monoclinic HfO2, vanadium substituting for Hf, charge 0, spin 1/2, about C1 symmetry, nucleus: Hf with 7 O at 2.03 to 2.26 Å, 3.19 Å from the atom with the most spin by PBEsol on HSE06 geometries → net spin on the atom (in its Voronoi cell) 0.002 electrons
4H-SiC (P63mc, no. 186), nearest-neighbor Mg_{Si}–P_{Si} pair, 4H polytype, charge +1, spin 1, on the quasi-cubic site of Si and the quasi-cubic site of Si, about C1 symmetry, nucleus: C with 4 Si at 1.88 to 1.90 Å, 2.88 Å from the atom with the most spin by r2SCAN on HSE06 geometries → net spin on the atom (in its Voronoi cell) 0.078 electrons
HfZrO4 (Pc, no. 7), nearest-neighbor Si_{Hf}–O_{i} pair, polar orthorhombic phase, Hf and Zr in alternate (001) planes, charge +1, spin 1/2, about C1 symmetry, nucleus: Si with 6 O at 1.73 to 1.88 Å, part of the defect, 1.83 Å from the atom with the most spin by DD-PBE0 on HSE06 geometries (remark: this charge is never the stable one) → net spin on the atom (in its Voronoi cell) -0.006 electrons
Si, nearest-neighbor Au_{Si}–Sn_{Si} pair, charge +1, spin 1, about C3v symmetry, nucleus: Si with 3 Si at 2.34 to 2.37 Å and 1 Sn at 2.54 Å, 4.24 Å from the atom with the most spin, mean of 3 alike by r2SCAN on HSE06 geometries (remark: the ground state is unsure) → net spin on the atom (in its Voronoi cell) 0.024 electrons